Relaxed structures from a DFT study of interstitial B at the metastable form of the coincidence interface of C54 TiSi2(001) with N-terminated TiN(111)

They can include metastable forms and reference structures, such as a clean host or a free molecule. Learned potentials proposed many of the starting structures, and made any amorphous part.

A slab (N76Si80Ti97, net moment 0.9 μB), relaxed in r2SCAN with the first 59 atoms held:
253
Lattice="11.873 4.1324 0 2.3153 12.3972 0 0 0 33.23" pbc="T T F"
Ti 6.681 12.847 12.448
Ti 1.513 0.639 12.522
Ti 5.979 2.877 12.541
Ti 7.616 5.262 12.514
Ti 4.733 5.464 12.549
Ti 12.098 7.407 12.549
Ti 9.21 7.651 12.517
Ti 6.356 7.856 12.505
Ti 3.435 8.077 12.505
Ti 7.928 10.238 12.548
Ti 5.11 10.427 12.481
Ti 3.102 3.053 12.57
Ti 10.534 5.026 12.566
Ti 1.791 5.681 12.616
Ti 10.799 10.035 12.579
Ti 2.23 10.663 12.608
Ti 12.423 12.433 12.615
Ti 9.538 12.677 12.582
Ti 11.206 15.053 12.567
N 4.486 2.087 13.59
N 1.609 2.26 13.645
N 10.602 6.675 13.614
N 7.726 6.929 13.596
N 1.984 7.333 13.628
N 6.113 4.529 13.705
N 6.452 9.472 13.668
N 5.291 12.108 13.702
N 9.004 4.4 13.827
N 9.258 9.31 13.815
N 3.703 9.65 13.781
N 10.833 11.763 13.75
N 7.948 11.984 13.769
N 2.391 12.278 13.806
N 9.711 14.342 13.759
N 12.093 9.033 13.856
N 12.606 14.183 13.867
N 3.217 4.712 14.22
N 4.814 7.095 14.188
Si 4.128 8.533 15.147
Ti 4.155 11.219 15.131
Si 6.618 12.36 15.052
Ti 9.077 11.016 15.167
Si 8.97 5.514 15.3
Ti 6.744 7.011 15.324
Ti 11.276 15.274 15.314
Si 1.839 1.852 15.378
Ti 4.311 2.91 15.352
Si 6.627 4.293 15.409
Si 4.253 5.746 15.351
Ti 11.431 7.12 15.373
Si 9.136 8.355 15.383
Si 6.536 9.832 15.397
Si 11.361 12.067 15.446
Si 13.204 13.62 15.448
Si 9.004 14.188 15.393
Si 11.645 4.557 15.455
Ti 1.834 7.019 15.526
Si 11.561 9.672 15.485
Si 1.997 4.238 15.583
N 4.492 2.131 6.512
N 1.606 2.35 6.52
N 8.991 4.295 6.523
N 6.107 4.516 6.523
N 3.222 4.738 6.53
N 10.604 6.695 6.522
N 7.722 6.906 6.512
N 4.834 7.121 6.518
N 1.954 7.342 6.543
N 12.217 9.093 6.538
N 9.342 9.304 6.518
N 6.456 9.517 6.503
N 3.566 9.732 6.517
N 10.96 11.694 6.539
N 8.079 11.915 6.509
N 5.188 12.133 6.5
N 2.306 12.348 6.519
N 12.568 14.083 6.536
N 9.697 14.304 6.526
Ti 2.987 1.401 7.331
Ti 11.981 5.747 7.349
Ti 9.1 5.964 7.343
Ti 6.218 6.186 7.342
Ti 7.836 8.576 7.332
Ti 4.951 8.792 7.333
Ti 9.45 10.969 7.347
Ti 6.569 11.188 7.317
Ti 3.688 11.401 7.332
Ti 8.185 13.583 7.337
Ti 7.484 3.575 7.351
Ti 4.6 3.794 7.351
Ti 1.721 4.011 7.361
Ti 3.334 6.402 7.363
Ti 10.717 8.356 7.354
Ti 2.071 9.008 7.37
Ti 12.329 10.752 7.383
Ti 11.067 13.358 7.368
Ti 12.682 15.75 7.355
N 1.493 0.676 8.874
N 5.998 2.849 8.875
N 3.106 3.077 8.881
N 10.495 5.024 8.886
N 7.62 5.236 8.879
N 4.72 5.457 8.894
N 1.838 5.677 8.906
N 12.101 7.426 8.885
N 9.222 7.636 8.881
N 6.335 7.842 8.867
N 3.453 8.063 8.886
N 10.834 10.031 8.91
N 7.962 10.245 8.867
N 5.07 10.464 8.858
N 2.19 10.673 8.89
N 12.447 12.419 8.912
N 9.58 12.639 8.891
N 6.693 12.863 8.865
N 11.2 15.027 8.9
Ti 4.495 2.158 10.019
Ti 1.605 2.348 10.042
Ti 9 4.295 10.035
Ti 10.609 6.686 10.037
Ti 7.711 6.892 10.024
Ti 4.83 7.115 10.024
Ti 9.339 9.3 10.03
Ti 6.451 9.513 10.016
Ti 3.571 9.724 10.036
Ti 8.08 11.912 10.008
Ti 5.183 12.124 9.986
Ti 9.697 14.315 10.037
Ti 6.108 4.52 10.07
Ti 3.227 4.74 10.069
Ti 1.956 7.326 10.096
Ti 12.222 9.089 10.065
Ti 10.96 11.697 10.091
Ti 2.311 12.333 10.059
Ti 12.584 14.077 10.069
N 6.578 11.177 11.228
N 2.993 1.411 11.26
N 7.504 3.576 11.299
N 4.599 3.806 11.309
N 1.728 4.014 11.32
N 12.001 5.738 11.29
N 9.12 5.966 11.294
N 6.207 6.178 11.291
N 3.331 6.391 11.328
N 10.719 8.375 11.299
N 7.827 8.576 11.267
N 4.96 8.772 11.256
N 2.069 9.005 11.328
N 9.433 10.984 11.322
N 3.706 11.385 11.295
N 11.063 13.375 11.332
N 8.192 13.595 11.264
N 12.706 15.745 11.328
N 12.323 10.753 11.353
Ti 3.026 9.066 17.388
Ti 7.817 9.079 17.435
Si 7.783 11.809 17.427
Ti 5.475 13.248 17.374
Ti 10.163 13.191 17.437
Si 7.789 3.533 17.536
Ti 5.463 4.994 17.48
Ti 10.213 4.956 17.454
Si 7.913 6.379 17.542
Si 5.429 7.72 17.497
Si 10.208 10.435 17.544
Si 5.457 10.578 17.477
Si 3.002 11.776 17.47
Si 12.569 14.668 17.525
Si 5.503 2.237 17.58
Si 0.787 2.274 17.615
Si 3.122 3.595 17.594
Si 3.151 6.338 17.566
Si 10.186 7.671 17.58
Ti 12.629 9.093 17.649
Si 12.51 11.769 17.699
Ti 0.733 0.794 19.641
Si 3.12 2.191 19.632
Si 10.17 3.589 19.63
Ti 7.835 4.945 19.645
Si 10.254 6.334 19.641
Si 5.503 6.376 19.643
Si 3.039 7.73 19.637
Si 7.811 7.704 19.62
Ti 5.44 9.121 19.609
Si 3.143 10.468 19.615
Si 7.856 10.495 19.599
Si 5.389 11.845 19.605
Si 10.222 14.588 19.638
Si 0.688 3.551 19.734
Si 5.431 3.572 19.655
Ti 3.101 4.978 19.703
Ti 10.209 9.084 19.707
Si 10.142 11.814 19.659
Ti 7.806 13.203 19.66
Ti 12.564 13.248 19.695
Si 12.598 10.491 19.762
Si 6.678 8.414 21.718
Ti 13.749 15.292 21.703
Si 4.239 1.541 21.775
Ti 1.927 2.871 21.801
Ti 6.685 2.907 21.758
Si 4.312 4.259 21.835
Si 9.079 4.279 21.762
Si 6.63 5.602 21.777
Si 11.404 5.639 21.77
Si 1.885 5.675 21.831
Ti 4.264 7.043 21.777
Ti 9.03 7.035 21.755
Si 1.923 8.416 21.845
Si 4.238 9.75 21.822
Si 8.962 9.776 21.839
Ti 6.62 11.157 21.753
Si 4.282 12.53 21.805
Si 9.032 12.566 21.841
Si 11.315 13.868 21.843
Si 11.402 8.448 21.881
Ti 11.343 11.152 21.863
Si 11.39 4.276 23.794
Si 9.224 5.664 23.846
Si 13.647 14.04 23.839
Si 1.785 4.328 23.858
Si 4.346 5.698 23.864
Ti 6.679 6.987 23.879
Si 8.848 8.434 23.87
Si 6.607 9.64 23.923
Si 6.692 12.631 23.87
Si 1.879 1.42 23.973
Si 6.643 4.232 23.965
Ti 11.469 7.01 23.985
Si 4.493 8.35 24.024
Ti 8.988 11.146 24.045
Ti 4.319 11.169 24.013
Si 11.591 12.428 24.02
Si 8.797 13.998 23.962
Ti 11.353 15.298 23.973
Ti 4.221 2.924 24.078
Ti 1.992 7.053 24.057
Si 11.583 9.743 24.065
Si 10.132 8.948 25.738
Si 3.12 9.316 25.651
Si 6.77 11.12 25.727
Si 10.049 12.967 25.681
Si 2.934 4.983 25.854
Si 7.967 5.475 25.879
Ti 0.321 0.7 26.031
Si 1.692 2.904 25.961
Ti 5.47 5.228 25.964
Ti 12.477 13.736 26.034
Si 10.142 6.493 26.127
Ti 5.565 13.272 26.078
Ti 7.064 2.986 26.203
Si 9.62 3.736 26.53
Si 4.393 3.1 26.725

A slab (BN76Si80Ti97, net moment 1.7 μB), relaxed in r2SCAN with the first 59 atoms held:
254
Lattice="11.873 4.1324 0 2.3153 12.3972 0 0 0 33.23" pbc="T T F"
Ti 6.681 12.847 12.448
Ti 1.513 0.639 12.522
Ti 5.979 2.877 12.541
Ti 7.616 5.262 12.514
Ti 4.733 5.464 12.549
Ti 12.098 7.407 12.549
Ti 9.21 7.651 12.517
Ti 6.356 7.856 12.505
Ti 3.435 8.077 12.505
Ti 7.928 10.238 12.548
Ti 5.11 10.427 12.481
Ti 3.102 3.053 12.57
Ti 10.534 5.026 12.566
Ti 1.791 5.681 12.616
Ti 10.799 10.035 12.579
Ti 2.23 10.663 12.608
Ti 12.423 12.433 12.615
Ti 9.538 12.677 12.582
Ti 11.206 15.053 12.567
N 4.486 2.087 13.59
N 1.609 2.26 13.645
N 10.602 6.675 13.614
N 7.726 6.929 13.596
N 1.984 7.333 13.628
N 6.113 4.529 13.705
N 6.452 9.472 13.668
N 5.291 12.108 13.702
N 9.004 4.4 13.827
N 9.258 9.31 13.815
N 3.703 9.65 13.781
N 10.833 11.763 13.75
N 7.948 11.984 13.769
N 2.391 12.278 13.806
N 9.711 14.342 13.759
N 12.093 9.033 13.856
N 12.606 14.183 13.867
N 3.217 4.712 14.22
N 4.814 7.095 14.188
Si 4.128 8.533 15.147
Ti 4.155 11.219 15.131
Si 6.618 12.36 15.052
Ti 9.077 11.016 15.167
Si 8.97 5.514 15.3
Ti 6.744 7.011 15.324
Ti 11.276 15.274 15.314
Si 1.839 1.852 15.378
Ti 4.311 2.91 15.352
Si 6.627 4.293 15.409
Si 4.253 5.746 15.351
Ti 11.431 7.12 15.373
Si 9.136 8.355 15.383
Si 6.536 9.832 15.397
Si 11.361 12.067 15.446
Si 13.204 13.62 15.448
Si 9.004 14.188 15.393
Si 11.645 4.557 15.455
Ti 1.834 7.019 15.526
Si 11.561 9.672 15.485
Si 1.997 4.238 15.583
N 4.492 2.131 6.513
N 1.606 2.35 6.52
N 8.991 4.295 6.523
N 6.107 4.516 6.523
N 3.222 4.738 6.531
N 10.604 6.695 6.522
N 7.722 6.906 6.512
N 4.834 7.121 6.518
N 1.954 7.342 6.543
N 12.217 9.093 6.538
N 9.342 9.304 6.519
N 6.456 9.517 6.504
N 3.566 9.732 6.517
N 10.96 11.694 6.539
N 8.079 11.915 6.509
N 5.188 12.133 6.5
N 2.306 12.348 6.519
N 12.568 14.083 6.536
N 9.697 14.304 6.527
Ti 2.987 1.401 7.331
Ti 11.981 5.747 7.35
Ti 9.1 5.964 7.343
Ti 6.218 6.186 7.342
Ti 7.836 8.576 7.333
Ti 4.951 8.792 7.333
Ti 9.45 10.969 7.348
Ti 6.569 11.188 7.318
Ti 3.688 11.401 7.332
Ti 8.185 13.583 7.337
Ti 7.483 3.576 7.351
Ti 4.6 3.794 7.351
Ti 1.721 4.011 7.361
Ti 3.334 6.402 7.363
Ti 10.717 8.356 7.354
Ti 2.071 9.008 7.37
Ti 12.33 10.752 7.383
Ti 11.067 13.358 7.369
Ti 12.682 15.75 7.356
N 1.493 0.676 8.874
N 5.998 2.849 8.876
N 3.106 3.077 8.881
N 10.494 5.024 8.887
N 7.62 5.236 8.879
N 4.721 5.457 8.894
N 1.838 5.677 8.906
N 12.101 7.426 8.886
N 9.222 7.636 8.881
N 6.335 7.842 8.867
N 3.453 8.063 8.886
N 10.834 10.031 8.911
N 7.962 10.245 8.868
N 5.069 10.464 8.858
N 2.19 10.673 8.89
N 12.447 12.419 8.912
N 9.579 12.639 8.892
N 6.693 12.862 8.865
N 11.199 15.027 8.901
Ti 4.495 2.157 10.02
Ti 1.605 2.348 10.042
Ti 9 4.295 10.035
Ti 10.61 6.686 10.038
Ti 7.711 6.893 10.024
Ti 4.83 7.116 10.023
Ti 9.339 9.3 10.03
Ti 6.451 9.513 10.017
Ti 3.571 9.724 10.035
Ti 8.079 11.911 10.008
Ti 5.183 12.124 9.986
Ti 9.697 14.315 10.037
Ti 6.108 4.52 10.07
Ti 3.228 4.74 10.069
Ti 1.955 7.325 10.096
Ti 12.222 9.089 10.064
Ti 10.96 11.697 10.091
Ti 2.311 12.333 10.059
Ti 12.584 14.076 10.069
N 6.578 11.177 11.229
N 2.992 1.411 11.26
N 7.504 3.576 11.299
N 4.6 3.806 11.309
N 1.727 4.014 11.32
N 12.001 5.738 11.29
N 9.12 5.966 11.294
N 6.207 6.177 11.291
N 3.331 6.391 11.327
N 10.719 8.375 11.299
N 7.827 8.576 11.268
N 4.959 8.772 11.256
N 2.069 9.005 11.328
N 9.432 10.983 11.323
N 3.706 11.385 11.295
N 11.064 13.374 11.332
N 8.193 13.594 11.264
N 12.706 15.745 11.327
N 12.322 10.753 11.353
Ti 3.024 9.066 17.398
Ti 7.817 9.073 17.43
Si 7.781 11.804 17.398
Ti 5.479 13.249 17.383
Ti 10.165 13.198 17.423
Si 7.797 3.557 17.529
Ti 5.463 4.995 17.492
Ti 10.217 4.957 17.466
Si 7.911 6.383 17.545
Si 5.425 7.717 17.502
Si 10.202 10.422 17.528
Si 5.45 10.568 17.48
Si 3.004 11.784 17.481
Si 12.577 14.679 17.517
Si 0.787 2.266 17.625
Si 5.501 2.269 17.566
Si 3.12 3.594 17.596
Si 3.149 6.338 17.569
Si 10.186 7.655 17.58
Ti 12.625 9.086 17.655
Si 12.512 11.748 17.686
Si 3.117 2.187 19.644
Si 10.187 3.59 19.639
Ti 7.842 4.956 19.647
Si 3.031 7.725 19.648
Si 7.797 7.706 19.629
Ti 5.437 9.112 19.628
Si 3.116 10.472 19.63
Si 7.841 10.487 19.569
Si 5.382 11.846 19.597
Si 10.169 11.828 19.627
Ti 7.789 13.213 19.589
Ti 12.569 13.241 19.648
Si 10.181 14.595 19.617
Ti 0.721 0.796 19.676
Si 0.695 3.543 19.742
Si 5.455 3.573 19.68
Ti 3.101 4.976 19.704
Si 10.262 6.33 19.668
Si 5.511 6.375 19.657
Ti 10.214 9.074 19.681
Si 12.591 10.49 19.77
Si 9.071 4.276 21.735
Si 8.957 9.761 21.731
Ti 6.616 11.14 21.739
Si 8.885 12.466 21.653
Si 11.43 14.009 21.667
Si 4.284 1.533 21.762
Ti 6.696 2.825 21.834
Ti 1.928 2.885 21.819
Si 4.315 4.284 21.826
Si 6.634 5.598 21.799
Si 1.884 5.669 21.828
Ti 4.254 7.024 21.787
Ti 9.026 7.046 21.759
Si 1.894 8.432 21.847
Si 6.675 8.423 21.791
Si 4.214 9.781 21.792
Si 4.299 12.532 21.799
Ti 13.756 15.307 21.775
Si 11.392 5.618 21.87
Si 11.397 8.421 21.876
Ti 11.335 11.219 21.881
B 10.083 13.299 23.024
Si 9.034 5.632 23.781
Ti 9.074 11.159 23.834
Si 6.755 12.589 23.818
Si 1.814 4.345 23.898
Si 4.424 5.652 23.894
Si 4.433 8.38 23.886
Si 8.847 8.522 23.899
Si 13.645 13.992 23.908
Ti 11.387 15.242 23.895
Si 1.849 1.388 23.954
Ti 4.141 2.95 23.982
Si 6.723 4.179 23.974
Si 11.419 4.281 24.027
Ti 1.943 7.047 24
Ti 6.695 6.987 23.968
Si 11.581 9.726 23.954
Si 6.698 9.811 23.959
Ti 4.334 11.162 23.988
Ti 11.394 7.019 24.053
Si 11.373 12.387 24.294
Ti 8.808 13.996 24.926
Si 3.07 8.99 25.716
Si 3.117 5.148 25.832
Si 10.116 9.521 25.771
Si 1.958 2.959 25.9
Ti 9.799 4.861 25.93
Si 9.258 7.303 25.909
Ti 5.731 5.058 26.048
Si 7.756 11.808 25.974
Ti 5.644 13.217 25.978
Si 5.413 7.906 26.117
Si 5.717 10.431 26.081
Ti 12.214 13.877 26.078
Si 7.84 3.352 26.188
Si 10.138 11.945 26.337
Si 4.486 2.953 26.606

A slab (N76Si80Ti97, net moment 0.3 μB), relaxed in r2SCAN with the first 59 atoms held:
253
Lattice="11.873 4.1324 0 2.3153 12.3972 0 0 0 33.23" pbc="T T F"
Ti 6.681 12.847 12.448
Ti 1.513 0.639 12.522
Ti 5.979 2.877 12.541
Ti 7.616 5.262 12.514
Ti 4.733 5.464 12.549
Ti 12.098 7.407 12.549
Ti 9.21 7.651 12.517
Ti 6.356 7.856 12.505
Ti 3.435 8.077 12.505
Ti 7.928 10.238 12.548
Ti 5.11 10.427 12.481
Ti 3.102 3.053 12.57
Ti 10.534 5.026 12.566
Ti 1.791 5.681 12.616
Ti 10.799 10.035 12.579
Ti 2.23 10.663 12.608
Ti 12.423 12.433 12.615
Ti 9.538 12.677 12.582
Ti 11.206 15.053 12.567
N 4.486 2.087 13.59
N 1.609 2.26 13.645
N 10.602 6.675 13.614
N 7.726 6.929 13.596
N 1.984 7.333 13.628
N 6.113 4.529 13.705
N 6.452 9.472 13.668
N 5.291 12.108 13.702
N 9.004 4.4 13.827
N 9.258 9.31 13.815
N 3.703 9.65 13.781
N 10.833 11.763 13.75
N 7.948 11.984 13.769
N 2.391 12.278 13.806
N 9.711 14.342 13.759
N 12.093 9.033 13.856
N 12.606 14.183 13.867
N 3.217 4.712 14.22
N 4.814 7.095 14.188
Si 4.128 8.533 15.147
Ti 4.155 11.219 15.131
Si 6.618 12.36 15.052
Ti 9.077 11.016 15.167
Si 8.97 5.514 15.3
Ti 6.744 7.011 15.324
Ti 11.276 15.274 15.314
Si 1.839 1.852 15.378
Ti 4.311 2.91 15.352
Si 6.627 4.293 15.409
Si 4.253 5.746 15.351
Ti 11.431 7.12 15.373
Si 9.136 8.355 15.383
Si 6.536 9.832 15.397
Si 11.361 12.067 15.446
Si 13.204 13.62 15.448
Si 9.004 14.188 15.393
Si 11.645 4.557 15.455
Ti 1.834 7.019 15.526
Si 11.561 9.672 15.485
Si 1.997 4.238 15.583
N 4.492 2.131 6.512
N 1.606 2.35 6.519
N 8.991 4.295 6.523
N 6.107 4.516 6.523
N 3.222 4.738 6.53
N 10.604 6.695 6.522
N 7.722 6.906 6.512
N 4.834 7.121 6.518
N 1.954 7.342 6.543
N 12.217 9.093 6.538
N 9.342 9.304 6.518
N 6.456 9.517 6.503
N 3.566 9.732 6.517
N 10.96 11.694 6.539
N 8.079 11.915 6.509
N 5.188 12.133 6.5
N 2.306 12.348 6.519
N 12.568 14.083 6.536
N 9.697 14.304 6.526
Ti 2.987 1.401 7.331
Ti 11.981 5.747 7.349
Ti 9.1 5.964 7.343
Ti 6.218 6.186 7.342
Ti 7.836 8.576 7.332
Ti 4.951 8.792 7.332
Ti 9.45 10.969 7.347
Ti 6.569 11.188 7.317
Ti 3.688 11.401 7.332
Ti 8.185 13.583 7.337
Ti 7.484 3.575 7.351
Ti 4.6 3.794 7.351
Ti 1.721 4.011 7.361
Ti 3.334 6.402 7.363
Ti 10.717 8.356 7.354
Ti 2.071 9.008 7.37
Ti 12.329 10.752 7.383
Ti 11.067 13.358 7.368
Ti 12.682 15.75 7.355
N 1.493 0.676 8.874
N 5.998 2.849 8.875
N 3.106 3.077 8.881
N 10.494 5.024 8.886
N 7.621 5.236 8.879
N 4.72 5.457 8.894
N 1.838 5.677 8.906
N 12.101 7.426 8.885
N 9.222 7.636 8.881
N 6.335 7.842 8.867
N 3.453 8.063 8.886
N 10.834 10.031 8.91
N 7.962 10.245 8.867
N 5.07 10.464 8.858
N 2.19 10.673 8.89
N 12.447 12.419 8.912
N 9.579 12.639 8.891
N 6.693 12.862 8.865
N 11.199 15.027 8.9
Ti 4.495 2.158 10.02
Ti 1.605 2.348 10.042
Ti 9 4.295 10.035
Ti 10.61 6.686 10.038
Ti 7.711 6.892 10.023
Ti 4.83 7.116 10.023
Ti 9.339 9.3 10.03
Ti 6.451 9.513 10.016
Ti 3.571 9.724 10.035
Ti 8.079 11.912 10.008
Ti 5.183 12.124 9.986
Ti 9.697 14.315 10.036
Ti 6.108 4.52 10.07
Ti 3.227 4.74 10.069
Ti 1.955 7.326 10.096
Ti 12.222 9.089 10.064
Ti 10.96 11.698 10.091
Ti 2.312 12.333 10.059
Ti 12.584 14.076 10.069
N 6.578 11.177 11.228
N 2.993 1.411 11.259
N 7.504 3.576 11.299
N 4.599 3.806 11.309
N 1.727 4.014 11.32
N 12.001 5.738 11.29
N 9.12 5.966 11.294
N 6.207 6.178 11.291
N 3.331 6.391 11.327
N 10.719 8.375 11.298
N 7.827 8.576 11.267
N 4.96 8.772 11.255
N 2.069 9.005 11.328
N 9.433 10.983 11.322
N 3.706 11.385 11.295
N 11.063 13.375 11.332
N 8.193 13.595 11.264
N 12.706 15.745 11.328
N 12.322 10.753 11.353
Ti 3.025 9.065 17.395
Ti 7.818 9.082 17.425
Si 7.785 11.82 17.411
Ti 10.166 13.193 17.436
Ti 5.475 13.253 17.38
Si 7.791 3.53 17.529
Ti 5.461 4.993 17.484
Ti 10.211 4.957 17.459
Si 7.91 6.39 17.533
Si 5.426 7.721 17.491
Si 10.202 10.448 17.543
Si 5.452 10.581 17.471
Si 3.004 11.783 17.473
Si 12.566 14.671 17.521
Si 5.5 2.243 17.578
Si 0.791 2.269 17.622
Si 3.116 3.585 17.606
Si 3.146 6.335 17.575
Si 10.191 7.67 17.573
Ti 12.627 9.085 17.656
Si 12.508 11.758 17.697
Si 10.17 3.585 19.633
Ti 7.839 4.957 19.62
Si 10.254 6.336 19.642
Si 5.494 6.379 19.643
Si 7.813 7.716 19.609
Ti 5.429 9.122 19.6
Si 3.122 10.475 19.619
Si 7.849 10.503 19.569
Si 5.383 11.856 19.594
Ti 7.798 13.204 19.644
Si 10.21 14.589 19.633
Ti 0.722 0.798 19.662
Si 3.137 2.181 19.671
Si 5.44 3.569 19.659
Ti 3.104 4.971 19.72
Si 3.029 7.727 19.657
Ti 10.218 9.081 19.687
Si 10.129 11.832 19.679
Ti 12.563 13.245 19.677
Si 0.713 3.541 19.752
Si 12.605 10.487 19.765
Si 9.074 4.328 21.72
Si 6.634 5.588 21.741
Si 6.666 8.428 21.705
Si 8.958 9.784 21.743
Ti 6.61 11.154 21.717
Ti 13.74 15.305 21.722
Si 4.335 1.534 21.841
Ti 6.69 2.901 21.771
Si 1.883 5.688 21.844
Si 11.391 5.663 21.817
Ti 4.261 7.035 21.796
Ti 9.031 7.033 21.751
Si 4.208 9.765 21.801
Si 4.275 12.534 21.799
Si 11.295 13.876 21.797
Ti 1.933 2.876 21.856
Si 4.313 4.256 21.855
Si 1.908 8.441 21.854
Si 11.404 8.42 21.873
Ti 11.358 11.154 21.859
Si 8.973 12.603 21.89
Ti 6.638 7.002 23.802
Ti 11.477 15.381 23.824
Si 6.809 4.23 23.936
Si 1.796 4.387 23.914
Si 11.418 4.359 23.874
Si 4.409 5.65 23.893
Si 8.804 8.425 23.864
Si 6.641 9.727 23.852
Ti 9.029 11.005 23.945
Si 6.727 12.516 23.855
Si 13.638 14.06 23.907
Si 1.827 1.351 23.999
Si 9.065 5.661 23.979
Ti 11.412 7.05 24.046
Ti 1.904 7.071 24.039
Si 4.42 8.377 23.958
Si 11.487 9.707 23.973
Ti 4.308 11.141 23.992
Si 11.326 12.55 24.004
Ti 4.159 2.956 24.093
Ti 9.003 13.939 24.334
Si 3.029 9.133 25.682
Si 3.068 5.278 25.847
Si 10.073 8.992 25.773
Si 1.865 2.983 25.883
Si 8.366 7.018 25.884
Si 7.938 3.433 26.003
Ti 5.758 5.132 26.024
Si 5.874 10.442 26.009
Si 7.812 11.969 26.048
Ti 5.683 13.29 26.014
Ti 12.037 13.861 25.986
Si 5.94 7.831 26.14
Si 10.095 12.188 26.163
Si 4.109 3.25 26.813
Ti 8.501 14.288 26.921
